First-principles data

a-Al2O3 surface covered with fluorine at 7.2 atoms/nm², reaction F* + SiMe3(NMe2) → NMe2* + SiMe3F (SiMe3(NMe2) = (dimethylamino)trimethylsilane), lateral cell area: 1.11 nm²; r2SCAN+rVV10 (remark: one patch of a glass that a learned potential made; other bonds change too; the slab has a lower form); Bader charge on the reacting Al atom in the transition state 2.59 e; Bader charge on the reacting F atom in the transition state -0.92 e; Bader charge on the reacting Si atom in the transition state 2.94 e; Bader charge on the reacting N atom in the transition state -1.42 e